First-principles data

r2SCAN+SOC gives a (10-10)-oriented AlPt2Y3Mg3 surface (space group No. 189) (12.9 Å thick layer) a surface formation energy of 1.26 J m-2. DFT (r2SCAN) predicts that a (100)-oriented AlZnNi4 surface (space group No. 12) (3.8 Å thick layer) has a surface formation energy of 2.44 J m-2. EAM (force field) gives a (101)-oriented PdCo2Ti2 surface (space group No. 127) (6.6 Å thick layer) a surface formation energy of 1.73 J m-2. PET-OMAD-S (machine-learned potential) predicts that a (101)-oriented Pd4RhY5 surface (space group No. 123) (10.1 Å thick layer) has a surface formation energy of 1.38 J m-2. DFT-PBEsol predicts that the (110) surface of gallium vanadate (GaVO4) (space group No. 63) (13.8 Å thick layer) has a surface formation energy of 2.08 J m-2. hybrid DFT (HSE06) predicts that a (100)-oriented BaAsF surface (space group No. 63) (8.9 Å thick layer) (remark: doubtful: it includes the strain energy of another functional's geometry) has a surface formation energy of 0.66 J m-2. DFT (r2SCAN) gives the (110) surface of MnRu2Sn (space group Fm-3m) (6.5 Å film) (remark: not the ground state) a surface formation energy of 1.92 J m-2. r2SCAN+D4 predicts that the (11-20) surface of In5P3As2 (space group R-3m) (7.8 Å film) (remark: doubtful: it includes the strain energy of another functional's geometry) has a surface formation energy of 0.74 J m-2. PBEsol+SOC gives a (11-20)-oriented AlGeP surface (space group No. 156) (9.8 Å thick layer) (remark: doubtful: it includes the strain energy of another functional's geometry) a surface formation energy of 1.01 J m-2. DFT (r2SCAN) predicts that the (0001) surface of Mg4In3 (space group P63/m) (7.9 Å film) has a surface formation energy of 0.42 J m-2. DFT-PBEsol gives a (010)-oriented BiPbFr surface (space group No. 44) (7.2 Å thick layer) a surface formation energy of 0.18 J m-2. DFT-PBEsol predicts that the (110) surface of Pd3CuGa2 (space group P4/mmm) (6.6 Å film) has a surface formation energy of 1.11 J m-2. DFT (r2SCAN) predicts that the (100) surface of LaPdNiGe2 (space group P4/nmm) (8.4 Å film) has a surface formation energy of 1.24 J m-2. hybrid DFT (HSE06) gives a (010)-oriented AlPt4Sc2Ge surface (space group No. 38) (5.3 Å thick layer) (remark: doubtful: it includes the strain energy of another functional's geometry) a surface formation energy of 1.83 J m-2. vdW-DF3-opt1 predicts that a (110)-oriented In3Hf2Mg surface (space group No. 123) (8.8 Å thick layer) (remark: doubtful: it includes the strain energy of another functional's geometry) has a surface formation energy of 1.22 J m-2. DFT (r2SCAN) gives a (100)-oriented Cu3Pd surface (space group No. 139) (5.5 Å thick layer) a surface formation energy of 1.73 J m-2. DFT (r2SCAN) gives a (111)-oriented vacancy-ordered double perovskite cesium tellurium chloride surface (6.0 Å thick layer) a surface formation energy of 0.08 J m-2. DFT (r2SCAN) predicts that a (10-10)-oriented AlNi4Hf2Mg surface (space group No. 164) (10.7 Å thick layer) has a surface formation energy of 2.46 J m-2. hybrid DFT (HSE06) predicts that a (100)-oriented Sn2Cu2La3 surface (space group No. 71) (10.9 Å thick layer) (remark: doubtful: it includes the strain energy of another functional's geometry) has a surface formation energy of 1.13 J m-2. DFT (r2SCAN) predicts that a (10-10)-oriented Al4MgSr surface (space group No. 191) (4.0 Å thick layer) has a surface formation energy of 0.99 J m-2. DFT-PBEsol gives a (100)-oriented ZrCaP surface (space group No. 129) (6.2 Å thick layer) a surface formation energy of 1.34 J m-2. revTPSS predicts that the (100) surface of GeO2 (space group Pnma) (9.7 Å film) (remark: doubtful: it includes the strain energy of another functional's geometry) has a surface formation energy of 1.08 J m-2. PET-OMat-S (machine-learned potential) gives a (100)-oriented ZnLi2SiS4 surface (space group No. 82) (11.1 Å thick layer) a surface formation energy of 0.51 J m-2. AM05 gives the (10-10) surface of MgZnSSe (space group P63mc) (6.9 Å film) (remark: doubtful: it includes the strain energy of another functional's geometry) a surface formation energy of 0.49 J m-2. vdW-DF3-opt1 predicts that a (11-20)-oriented ZnCsAs surface (space group No. 187) (6.3 Å thick layer) (remark: doubtful: it includes the strain energy of another functional's geometry) has a surface formation energy of 0.44 J m-2. DFT (r2SCAN) predicts that the (010) surface of vanadium dioxide (VO2) (space group No. 2) (15.0 Å thick layer) has a surface formation energy of 0.58 J m-2. hybrid DFT (HSE06) gives a (10-10)-oriented CuGe surface (space group No. 194) (13.1 Å thick layer) (remark: doubtful: it includes the strain energy of another functional's geometry) a surface formation energy of 0.94 J m-2. DFT-PBEsol gives a (110)-oriented Ni2MnSc3 surface (space group No. 123) (8.8 Å thick layer) a surface formation energy of 1.44 J m-2. r2SCAN+D3(BJ) predicts that a (010)-oriented PdBaO3 surface (space group No. 12) (5.6 Å thick layer) has a surface formation energy of 0.94 J m-2. DFT (r2SCAN) predicts that a (110)-oriented RuNb5 surface (space group No. 123) (6.8 Å thick layer) has a surface formation energy of 2.47 J m-2. DFT (LDA) gives a (110)-oriented Rh5V4 surface (space group No. 139) (11.3 Å thick layer) (remark: doubtful: it includes the strain energy of another functional's geometry) a surface formation energy of 3.44 J m-2. PET-OMAD-S (machine-learned potential) predicts that a (100)-oriented InAgAu2 surface (space group No. 119) (4.1 Å thick layer) has a surface formation energy of 0.98 J m-2.